First-principles data

Rb2V2OS2 (space group I4/mmm, no. 139)
functional: r2SCAN+rVV10
formation energy per atom: -1.53 eV/atom

K2AgNbS4 (space group Fddd, no. 70)
functional: r2SCAN+rVV10
formation energy per atom: -1.16 eV/atom

LuBiO3 (space group P21/m, no. 11)
functional: r2SCANh
formation energy per atom: -2.50 eV/atom

elpasolite Rb2KInF6
functional: PBE
formation energy per atom: -2.72 eV/atom

RbCdBi (space group P63/mmc, no. 194)
functional: r2SCAN
formation energy per atom: -0.42 eV/atom

IrVO4 (space group P21, no. 4)
functional: r2SCAN+rVV10
formation energy per atom: -1.80 eV/atom

RbF2 (space group Pa-3)
functional: r2SCAN
formation energy per atom: -1.97 eV/atom

Th5Ir2In4 (space group Pbam, no. 55)
functional: r2SCAN
formation energy per atom: -0.69 eV/atom

KNb(AsO4)2 (space group R-3, no. 148)
functional: r2SCAN+rVV10
formation energy per atom: -1.94 eV/atom

NaSr2LaSe4 (space group I4/mmm, no. 139)
functional: r2SCAN
formation energy per atom: -2.19 eV/atom

Ta2OsIrSi2 (space group Pmn21, no. 31)
functional: PBE
formation energy per atom: -0.68 eV/atom

UVC2 (space group Pnma)
functional: r2SCAN+rVV10
formation energy per atom: -0.49 eV/atom